Calculated properties

DFT-r2SCAN gives SrNiO3 in Pm-3m a spin polarisation near the Fermi level of -75.30 %.
DFT-PBEsol gives CoCu7 in P-6m2 a formation energy per atom of 0.1 eV per atom.
PET-MAD-S 1.6 (machine-learned potential) gives Ge4S2SeTe in R3m (R3m-ordered, unlike-pair fraction 10%) a formation energy per atom of -0.1 eV per atom.
DFT-r2SCAN predicts that O6PtY2Zn in C2/m has a formation energy per atom of -2.5 eV per atom.
DFT-PBEsol gives CrN4NbTi2 in I-4m2 a cell volume per atom of 9 Å3/atom.
DFT-HSE06 predicts that PoZr in P63/mmc ([1-100] axis strained uniaxially by +0.5%) has a mean density of states in a window of roughly ±0.2 eV centred on EF of 0.275 states/eV per atom, a strain energy Es of 0.087 meV/atom and a tension-positive uniaxial stress of 0.315 GPa.
BEEF-vdW gives BIn2LaMn2 in P4/mmm (lattice fixed to that of LaRu2In2B) a mean density of states in a window of roughly ±0.2 eV centred on EF of 0.584 states/eV per atom, a spin polarisation near the Fermi level of 31.95 % and a maximum spin magnetic moment on a single atom of 2.791 μ_B.
DFT-r2SCAN predicts that CoFe3Mn3Pt in P4mm ((001) in-plane biaxial strain of +0.75%) has a mean density of states in a window of roughly ±0.2 eV centred on EF of 0.921 states/eV per atom, a spin polarisation near the Fermi level of 1.19 % and a maximum spin magnetic moment on a single atom of 3.077 μ_B.
DFT-PBEsol predicts that FeAu3Cu in C2/c has a cell volume per atom of 15 Å3/atom.
DFT-PBEsol predicts that scheelite-type CaO4Se has a cell volume per atom of 12 Å3/atom.
Experimentally, unstrained PrNi5 (hexagonal, P6/mmm) has a band gap of 0 eV (a metal, no gap). PBEsol+DMFT gives PrNi5 in P6/mmm (+1.6% biaxial strain in the (0001) plane) (remark: 4f levels left out) a calculated bandgap energy of 0.0 eV.
HISS+SOC predicts that B2 RuAl in Pm-3m (+0.8% biaxial strain in the (110) plane) has a mean density of states in a window of roughly ±0.2 eV centred on EF of 0.567 states/eV per atom, a Fermi-surface average of vF of 6.850 10⁵ m/s, a strain energy Es of 2.239 meV/atom and an avg. in-plane stress (+ = tension) of 3.424 GPa.
DFT-PBEsol predicts that AlYZn2 in P63/mmc has a formation energy per atom of -0.4 eV per atom.
HSE06+D3(BJ) gives SSe6TeTi4 in P1 (lattice fixed to that of Mo4Se6TeS) a calculated bandgap energy of 0.0 eV.
DFT-PBEsol gives tetragonal CdCu2GeSe4 ((001) in-plane biaxial strain of -1%) a strain energy Es of 1.161 meV/atom.
mTASK predicts that Ba2Bi2O5 in Ima2 has an electron band mass of 0.78 mₑ.
DFT-PBEsol predicts that Al4CrFe5 in P4/mmm has a formation energy per atom of -0.3 eV per atom.
optB88-vdW predicts that Bi2K2Rb2Zn in R-3m has a hole conductivity effective mass (directional harmonic mean) of 1.278 mₑ.
DFT-HSE06 gives CuGaMnS3 in P1 (AFM ↑↓↑↓) a calculated bandgap energy of 1.8 eV.
AM05 predicts that Cd3S4Zn in I-42m (remark: doubtful: it includes the strain energy of another functional's geometry) has a formation energy per atom of -0.6 eV per atom.
DFT-HSE06 gives bcc Ag (pressurized to 7.5 GPa) a mean density of states in a window of roughly ±0.2 eV centred on EF of 0.241 states/eV per atom and a Fermi-surface average of vF of 16.02 10⁵ m/s.
DFT-HSE06 gives AuBi2CuTe6 in Cm ([001] axis strained uniaxially by +0.8%) a calculated Eg (direct) of 0.669 eV, a strain energy Es of 0.340 meV/atom and a tension-positive uniaxial stress of 0.402 GPa.
SCAN gives Cd6SSeTe4 in P3m1 a cell volume per atom of 32 Å3/atom.
DFT-HSE06 gives FeO6RuSr2 in C2/m ([100] axis strained by +1%, remaining dimensions unchanged) a mean nearest-neighbour (NN) spacing of 2.073 Å, a shortest O nearest-neighbour distance of 1.940 Å and a longest center-to-vertex distance in the O coordination polyhedron of 2.013 Å.
WC predicts that GdLiMg2 in I4/mmm (lattice fixed to that of Mg2GdAg) has a mean density of states in a window of roughly ±0.4 eV centred on EF of 0.925 states/eV per atom and a maximum spin magnetic moment on a single atom of 7.226 μ_B.
DFT-r2SCAN gives NiRu3 in P4/mmm a formation energy per atom of 0.2 eV per atom.
DFT-r2SCAN predicts that NbRh in Pmma has a mean density of states in a window of roughly ±0.2 eV centred on EF of 0.938 states/eV per atom and a Fermi-surface average of vF of 4.322 10⁵ m/s.
SevenNet-l3i5 (machine-learned potential) gives InMnPd2 in Fm-3m ((001) in-plane biaxial strain of +1%) a cell volume per atom of 17 Å3/atom.
rVV10 predicts that C5H8NO3PS in P21/c (at 1.5 GPa) (remark: doubtful: two programs disagree under rVV10) has an electron band mass of 6.71 mₑ.
SevenNet-l3i5 (machine-learned potential) predicts that Ag5Co in Cmmm (remark: not the ground state) has a K0 of 120 GPa.
DFT-HSE06 predicts that K4NiO4 in C2/m (spins alternating (001) planes) has a calculated bandgap energy of 1.5 eV.
DFT-HSE06 gives F4O2Rb2Te in I4/m ([100] axis strained uniaxially by -0.75%) a cell volume per atom of 20 Å3/atom.